Calculated properties

| Formula | Case | Functional | Remark | Result |
|---|---|---|---|---|
| sinoite (Si2N2O) | Sn substitutional on Si, charge -1, spin 1/2, about C1 symmetry, nucleus: Sn with 1 O at 2.02 Å and 3 N at 2.05 to 2.11 Å, part of the defect and with the most spin | PBEsol on HSE06 geometries | this charge is never the stable one; the isotropic part lacks core polarization | ¹¹⁹Sn isotropic hyperfine parameter -12707 MHz; anisotropic part (A∥ − a)/2 of the ¹¹⁹Sn hyperfine interaction -149 MHz |
| wurtzite Al0.83Sc0.17N doped with 16.7% Y on the cation sites | zero stress, one Al32Sc8Y8N48 SQS supercell, coherent switching path through the planar layered-hexagonal structure | DFT-r2SCAN | - | spontaneous polarization Ps (half the switched charge along c) 107.9 μC/cm² |
| amorphous In-Ga-Zn oxide (In:Ga:Zn = 2:1:2) | In atom (with a share of the trapped electrons; neighbours O at 2.04, 2.18 and 2.19 Å; nearest metal Zn at 2.56 Å; 1.87 Å from the defect) at an O vacancy (charge 0; the missing O was bonded to 2 In and 2 Zn; nearest metals Zn at 1.8 Å, In at 1.9 Å, Zn at 2.2 Å, In at 2.5 Å and In at 2.9 Å) | DFT-r2SCAN | not checked against measurements; a learned potential made the glass; it may ionize in a larger cell; with the core hole its sign may differ | initial-state In 1s core-level binding energy shift relative to the In average in the defect-free film 0.05 eV; initial-state In 1s core-level binding energy shift relative to the same atom in the defect-free structure 0.02 eV |
| the reaction Al(CH3)2Cl* → Al(CH3)2* + Cl* on Cu(111) | - | r²SCAN+rVV10//rev-vdW-DF2 | the same calculation in rev-vdW-DF2 missed its lab check | ETS − EIS, with the adsorbed reactant as initial state 0.25 eV; transition-state energy referenced to the vapor-phase reactant -1.12 eV |